Q: What does PET-OMat-S (machine-learned potential) give for AuNiSn [I4/mmm, No. 139]?
A: The c44 is 23.83 GPa, the VRH Poisson's ratio is 0.378, the polycrystalline longitudinal elastic wave velocity v_l is 3.460 km s⁻¹, the S-wave velocity of the polycrystalline material is 1.534 km s⁻¹ and the Θ_D (elastic) is 197.2 K.

Task: estimate the PBEsol result for the (110) facet of CuZnSn [Fmmm, No. 69] (4.5 Å film).
Answer: work function φ 4.47 eV

Task: estimate the HSE06@PBE result for the (110) facet of magnesia [Fm-3m, No. 225] (10.4 Å film).
Answer: ionisation energy 5.98 eV
Measurements on MgO (Fm-3m) find an ionisation energy of 6.7 eV (MIES).

Q: What does LDA give for the (110) surface of B2 ZrRu [Pm-3m] (4.6 Å film)?
A: The work function φ is 4.31 eV.

Task: estimate the r²SCAN result for the (010) facet of Y2Sc3N5 [Immm, No. 71] (9.3 Å film) (remark: doubtful: it includes the strain energy of another functional's geometry).
Answer: γ_surf 1.14 J/m²

Task: estimate the MACE-MPA-0+D3(BJ) (machine-learned potential) result for ordered InP0.5As0.5 [R3m, No. 160].
Answer: cell volume per atom 27.2 Å³/atom

Q: What does LDA give for the (110) surface of Al3PN2 [Cmc21] (10.1 Å film)?
A: The computed energy band gap is 2.09 eV.

Task: estimate the MACE-MPA-0 (machine-learned potential) result for NaAg3Ge2S6 [P1, No. 1].
Answer: cell volume per atom 23.9 Å³/atom